PBEsol ΔSCF on r2SCAN+rVV10 geometries gives a surface Ti atom (bonded to 5 O and H, and to C of the adsorbate; 0.7 Å below the adsorbate-free surface's top heavy atom) beside intact adsorbed AlEt3 on bare TiO2 anatase (101) surface (coverage = 0.86/nm2) (remark: its lab check passed, but had no case like this; at best metastable, as a reacted form is lower; less sure, as electrons probably drifted into a level that the hole pulls down; less sure for a transition metal in a compound) a core-level Ti 2p3/2 binding-energy shift (relative to the substrate's own line) of -0.26 eV.
PBEsol ΔSCF on r2SCAN+rVV10 geometries gives a surface Ti atom (bonded to 5 N, and to Si of the adsorbate; 0.1 Å below the adsorbate-free surface's top heavy atom) beside intact adsorbed SiCl2 on pristine TiN (100) facet (coverage = 0.86/nm2) (remark: its lab check passed, but had no case like this) a core-level Ti 2p3/2 binding-energy shift (relative to the substrate's own line) of -0.16 eV.
PBEsol ΔSCF on r2SCAN+rVV10 geometries gives a Ti atom (in C9H21O3Ti; bonded to 3 O, and to 2 O of the surface) of the adsorbed product of the step Ti(OiPr)4 → Ti(OiPr)3* + OiPr* on pristine monoclinic HfO2(-111) (coverage = 0.76/nm2) (remark: not checked against measurements; the product may have lower forms; less sure, as electrons probably drifted into a level that the hole pulls down; less sure for a transition metal in a compound) a core-level Ti 2p3/2 binding-energy shift (relative to Ti bonded to 4 O in gaseous Ti(OiPr)4) of 0.50 eV.
r2SCAN ΔSCF on r2SCAN+rVV10 geometries predicts that a Ti atom (bonded to 4 Cl, and to 2 N of the surface) of intact adsorbed TiCl4 on pristine GaN (10-10) facet (coverage = 1.01/nm2) (remark: not checked against measurements; partly dissociated, with a bond stretched by over 18%; less sure, as electrons probably drifted into a level that the hole pulls down; less sure for a transition metal in a compound) has a core-level Ti 2p3/2 binding-energy shift (relative to Ti bonded to 4 Cl in gaseous TiCl4) of -2.97 eV and a final-state (screening) part of the Ti 2p3/2 shift (relative to Ti bonded to 4 Cl in gaseous TiCl4) of -2.69 eV.
RPBE ΔSCF on r2SCAN+rVV10 geometries gives a Ti atom (bonded to 4 I, and to 4 Rh of the surface) of intact adsorbed TiI4 on pristine rhodium (111) substrate (coverage = 1.01/nm2) (remark: not checked against measurements; partly dissociated, with a bond stretched by over 18%; at best metastable, as a reacted form is lower; less sure for a transition metal in a compound) a core-level Ti 2p3/2 binding-energy shift (relative to Ti bonded to 4 I in gaseous titanium tetraiodide, after adding the adsorbate-free surface's work function) of -3.38 eV.
r2SCAN ΔSCF on r2SCAN+rVV10 geometries gives a Ti atom (in C8H25N4Ti; bonded to 4 N, and to O of the surface) of reacted Ti(NMe2)4 (turned into C8H25N4Ti (with H from the slab, on O)) on β-Si3N4 (0001) with surface densities of 6.0 nm⁻² for OH and 6.0 nm⁻² for NH (coverage = 0.67/nm2) (remark: not checked against measurements; the surface is metastable, as it has a lower form; other products may be lower; less sure for a transition metal in a compound) a core-level Ti 2p3/2 binding-energy shift (relative to Ti bonded to 4 N in gaseous Ti(NMe2)4) of 0.66 eV, an initial-state part of the Ti 2p3/2 shift (relative to Ti bonded to 4 N in gaseous Ti(NMe2)4) of 1.53 eV and a final-state (screening) part of the Ti 2p3/2 shift (relative to Ti bonded to 4 N in gaseous Ti(NMe2)4) of -0.87 eV.
RPBE ΔSCF on r2SCAN+rVV10 geometries predicts that a surface Ti atom (bonded to H and 7 Si, and to B of the adsorbate; level with the adsorbate-free surface's top heavy atom) beside intact adsorbed BH3 on bare C54-TiSi2(001) (coverage 0.64 per nm²) (remark: its lab check passed, but had no case like this; the thin slab distorts; the surface is metastable, as it has a lower form; a bond of the surface opens) has a core-level Ti 2p3/2 binding-energy shift (relative to the substrate's own line) of 0.50 eV.
RPBE ΔSCF on r2SCAN+rVV10 geometries gives a Ti atom (bonded to 4 O) of intact adsorbed Ti(OiPr)4 on pristine iridium (111) substrate (coverage = 0.63/nm2) (remark: not checked against measurements; less sure for a transition metal in a compound) a core-level Ti 2p3/2 binding-energy shift (relative to Ti bonded to 4 O in gaseous Ti(OiPr)4, after adding the adsorbate-free surface's work function) of -0.64 eV.
PBEsol ΔSCF on r2SCAN+rVV10 geometries gives a Ti atom (bonded to 4 O) of intact adsorbed Ti(OiPr)4 on bare Ru(0001) (coverage 0.63 per nm²) (remark: not checked against measurements; less sure for a transition metal in a compound) a core-level Ti 2p3/2 binding-energy shift (relative to Ti bonded to 4 O in gaseous Ti(OiPr)4, after adding the adsorbate-free surface's work function) of -1.01 eV.
HSE06 ΔSCF on r2SCAN+rVV10 geometries predicts that a Ti atom (in Br2Ti; bonded to 2 Br, and to 2 O of the surface) of the adsorbed product of the step O-H* + O-TiBr3* → (O)2TiBr2* + HBr (earlier: TiBr4 binds at O-H and loses Br as HBr) on amorphous SiO2 with 4.1 OH per nm² (coverage 0.69 per nm²) (remark: not checked against measurements; one small patch, and a learned potential made the glass; the surface is metastable, as it has a lower form; the product may have lower forms; less sure for a transition metal in a compound) has a core-level Ti 2p3/2 binding-energy shift (relative to Ti bonded to 4 Br in gaseous TiBr4) of -0.26 eV.